Computed values

r2SCAN predicts that Li2Mg in Cmcm has a DOS within ~0.4 eV of EF of 0.453 states/eV per atom.
PBEsol predicts that Na2SrCdSb2 in Pmc21 has a Voigt–Reuss–Hill shear modulus of 15.46 GPa, a Young's modulus E in the Hill approximation of 39.85 GPa, a polycrystalline Poisson's ratio ν (Hill average) of 0.289, a polycrystalline longitudinal sound velocity of 3.324 km/s, a transverse sound velocity vt of the polycrystalline aggregate of 1.811 km/s and an elastic-constant Debye temperature TD of 196.3 K.
PBEsol gives the (110) surface of RuIr in P4/mmm (5.7 Å film) a DOS within ~0.2 eV of EF of 1.431 states/eV per atom.
r2SCAN predicts that MnRhP4(110) surface in P2/m (4.8 Å film) (remark: doubtful) has a WF of 4.88 eV.